Computed values

| Formula | Symmetry | Case | Functional | Result |
|---|---|---|---|---|
| HfTaAl4 | F-43m | Sc substituting for Hf, 1 in 4 | MS0 | density of electronic states g(E) within roughly 0.4 eV on either side of the Fermi level 0.400 states/eV per atom |
| Mo3Cr | P4/mmm | Nb substituting for Mo (14-fold site), 1 in 24 | DFT (PBEsol) | density of electronic states g(E) within roughly 0.4 eV on either side of the Fermi level 0.717 states/eV per atom |
| SrMg6La5 | C2/m | neutral La vacancy (site 2 of 3), 24-atom cell | HSE06 hybrid DFT | density of electronic states g(E) within roughly 0.4 eV on either side of the Fermi level 0.948 states/eV per atom |
| Hf2PtSe6Te2V | Pm | - | rev-vdW-DF2 | density of electronic states g(E) within roughly 0.4 eV on either side of the Fermi level 0.410 states/eV per atom; spin polarization near the Fermi level 54.38 %; largest local magnetic moment (spin contribution) 1.389 μB; HfPtSe3Te–HfVSe3Te mixing energy (Pm endmembers as reference) 9.456 meV/atom |
| ThSi2-type YSi2 | I41/amd | Ca substituting for Y, 1 in 10 | r2SCAN meta-GGA | density of electronic states g(E) within roughly 0.4 eV on either side of the Fermi level 0.413 states/eV per atom |
| Ge3Ir4La2Si | C222 | aluminum-on-germanium substitution (AlGe) (4-fold site), 1 in 9 | DFT (PBEsol) | density of electronic states g(E) within roughly 0.4 eV on either side of the Fermi level 0.547 states/eV per atom |
| Ba2GePt6Sn | C2/m | neutral germanium interstitial (Ge_i), 30-atom cell | r2SCAN meta-GGA | density of electronic states g(E) within roughly 0.4 eV on either side of the Fermi level 0.379 states/eV per atom |
| IrPt4Sc5 | P4/mmm | neutral platinum vacancy (VPt) (14-fold site), 40-atom cell | BEEF-vdW | density of electronic states g(E) within roughly 0.4 eV on either side of the Fermi level 0.673 states/eV per atom |
| InPdSr | P31m | neutral indium vacancy (VIn), 27-atom cell | HSE06 hybrid DFT | density of electronic states g(E) within roughly 0.4 eV on either side of the Fermi level 0.447 states/eV per atom |
| GaHf2Pt9 | P4/mmm | neutral gallium antisite on the platinum site (GaPt) (site 3 of 4), 24-atom cell | r2SCAN meta-GGA | density of electronic states g(E) within roughly 0.4 eV on either side of the Fermi level 0.297 states/eV per atom |
| Al4CoRu3 | P4/mmm | gallium-on-cobalt substitution (GaCo), 1 in 4 | DFT-LDA | density of electronic states g(E) within roughly 0.4 eV on either side of the Fermi level 0.645 states/eV per atom |
| Au2GaTe3 | Cc | - | DFT (PBEsol) | density of electronic states g(E) within roughly 0.4 eV on either side of the Fermi level 0.367 states/eV per atom |